DFT results

## PuTe (Pm-3m)
PBEsol results
E_form: -1.1 eV per atom